DFT results

At the DFT (PBE) level, chromium vanadium telluride (Cr2VTe4) (C2/m) shows a minimum interatomic distance of 2.718 angstrom. According to DFT (PBE), KSbSe2 (P2/c) has a minimum interatomic distance of 2.605 angstrom. According to DFT (PBE), β-TaNO has a minimum interatomic distance of 2.017 angstrom. At the DFT (PBE) level, SrLaI4 (C2/c) shows a minimum interatomic distance of 3.329 angstrom. At the DFT (PBEsol) level, Cr3Te4 (C2/m) shows a minimum interatomic distance of 2.670 angstrom. At the DFT (PBEsol) level, Na2AgIn3S6 (C2/m) shows a minimum interatomic distance of 2.605 angstrom. At the DFT (PBE) level, ZrTiSi4 (P21/m) shows a minimum interatomic distance of 2.413 angstrom. At the DFT (PBEsol) level, tantalum gallium arsenide (TaGaAs) (C2) shows a minimum interatomic distance of 2.573 angstrom. According to DFT (PBE), Ga4AlAs5 (Cm) has a minimum interatomic distance of 2.484 angstrom. According to DFT (PBEsol), ZrGeO4 (C2/m) has a minimum interatomic distance of 1.733 angstrom. According to DFT (PBEsol), indium gallium antimonide (InGaSb2) (Cm) has a minimum interatomic distance of 2.821 angstrom. At the DFT (PBE) level, Hf3CN2 (C2/m) shows a minimum interatomic distance of 2.246 angstrom. According to DFT (PBE), CsBSe3 (P21/c) has a minimum interatomic distance of 2.054 angstrom. At the DFT (PBEsol) level, rubidium calcium hafnium selenide (Rb2CaHfSe4) (C2/m) shows a minimum interatomic distance of 2.656 angstrom. At the DFT-LDA level, yttrium scandium nitride (YSc5N6) (C2/m) shows a minimum interatomic distance of 2.183 angstrom. According to r2SCAN meta-GGA, Al3NPSb (Cm) has a minimum interatomic distance of 1.897 angstrom.